Simulation summary

| Compound | System | Functional | Remark | Workfunction [eV] |
|---|---|---|---|---|
| GeMoO3 | atomically thin sheet | DFT-PBEsol | - | 4.85 |
| Ti3S5Te | sheet | DFT-PBE | doubtful | 5.25 |
| SnSeTe | sheet | DFT-PBEsol | - | 5.27 |
| carbon | atomically thin sheet, uniaxial ΔL/L_0 = +1% along the in-plane direction orthogonal to a shortest lattice vector | DFT (r2SCAN) | doubtful | 4.30 |
| CuSnO2 | atomically thin sheet | DFT (r2SCAN) | doubtful | 4.92 |
| VWS2Se2 | atomically thin sheet | DFT-PBEsol | doubtful | 5.36 |
| WReS4 | atomically thin sheet | DFT (LDA) | - | 4.60 |
| ordered TiSe0.25S1.75 | atomically thin sheet | DFT-PBE | - | 5.64 |
| Re2S3Se | sheet, on the lattice of W2S3Se | rSCAN | doubtful | 5.08 |
| tantalum(IV) sulfide | atomically thin sheet, +4% equibiaxial in-plane strain | WC | - | 5.12 |
| ReSSe | atomically thin sheet, keeping the WSSe lattice | DFT-PBE | - | 4.56 |
| HfZrSe2Te2 | atomically thin sheet | DFT-PBE | - | 4.94 |